## melt-quenched amorphous InGaZnO4 (quench rate 3 K/ps), O atom (of a hydroxyl; neighbours Zn at 2.01 Å (which has 4 O), Zn at 2.03 Å (4 O), In at 2.19 Å (6 O); H at 1.004 Å; 1.0 Å from the defect) at interstitial H (charge +1; as a hydroxyl; nearest metals Zn at 2.4 Å, Zn at 2.4 Å, In at 2.6 Å, Zn at 2.7 Å and In at 2.9 Å)
HSE06 ΔSCF on r2SCAN geometries results
remark: a learned potential made the glass; without the cell's charged background, about 0.2 eV higher per unit of positive charge
core-level O 1s binding-energy shift (relative to its element's mean in the defect-free film): 1.21 eV